First-principles data

crystal; case; method; remark; high-frequency dielectric constant perpendicular to the c axis; ε∞,∥
wurtzite Al0.83Sc0.17N doped with 12.5% Lu on the cation sites; zero stress, one Al34Sc8Lu6N48 special quasirandom structure (SQS); HSE06 hybrid DFT; the same calculation in r2SCAN+rVV10 missed its lab check; 4.68; 4.90
wz-AlN containing substitutional C and O at anion-site fractions of 4.17% and 4.17%, respectively; supercell of Al48C2N44O2, σij = 0 for all components; r²SCAN+rVV10; this method missed its lab check; 4.24; 4.45
Zn-Ti co-doped wurtzite GaN with 16.7% Zn and 16.7% Ti on the cation sites; zero stress, one Ga32Zn8Ti8N48 special quasirandom structure (SQS); HSE06 hybrid DFT; the same calculation in r2SCAN+rVV10 missed its lab check; 5.65; 5.83
wurtzite AlN doped with 33.3% In on the cation sites; (0001) epitaxial film, +3% biaxial strain, alloy modeled by one Al32In16N48 SQS; r2SCAN meta-GGA; the same calculation in r2SCAN+rVV10 missed its lab check; 5.15; 5.29
wurtzite AlN doped with 33.3% Lu on the cation sites; (0001) epitaxial film, +1% biaxial strain, alloy modeled by one Al32Lu16N48 SQS; DFT-LDA; the same calculation in r2SCAN+rVV10 missed its lab check; 5.44; 5.67
Zn-Zr co-doped wurtzite AlN with 8.33% Zn and 8.33% Zr on the cation sites; (0001) epitaxial film, +1% biaxial strain, alloy modeled by one Al40Zn4Zr4N48 SQS; DFT-LDA; the same calculation in r2SCAN+rVV10 missed its lab check; 5.05; 5.37
Zn-Ti co-doped wurtzite GaN with 25% Zn and 25% Ti on the cation sites; zero stress, one Ga24Zn12Ti12N48 special quasirandom structure (SQS); r2SCAN meta-GGA; the same calculation in r2SCAN+rVV10 missed its lab check; 6.46; 6.67
wurtzite Ga0.75Sc0.25N doped with 33.3% Al on the cation sites; zero stress, one Ga20Al16Sc12N48 special quasirandom structure (SQS); r2SCAN meta-GGA; the same calculation in r2SCAN+rVV10 missed its lab check; 5.25; 5.43
wurtzite GaN doped with 33.3% In on the cation sites; (0001) epitaxial film, +3% biaxial strain, alloy modeled by one Ga32In16N48 SQS; r2SCAN meta-GGA; the same calculation in r2SCAN+rVV10 missed its lab check; 6.51; 6.51
B4 AlN with 4.17% As occupancy of the anion site; supercell of Al48N46As2, σij = 0 for all components; GGA-PBEsol; the same calculation in r2SCAN+rVV10 missed its lab check; 4.84; 5.16
Be-Sn co-doped wurtzite GaN with 16.7% Be and 16.7% Sn on the cation sites; zero stress, one Ga32Be8Sn8N48 special quasirandom structure (SQS); GGA-PBEsol; the same calculation in r2SCAN+rVV10 missed its lab check; 6.37; 6.62
wurtzite ZnO doped with 8.33% Ca on the cation sites; (0001) epitaxial film, -2% biaxial strain, alloy modeled by one Zn44Ca4O48 SQS; DFT-LDA; the same calculation in r2SCAN+rVV10 missed its lab check; 4.70; 4.86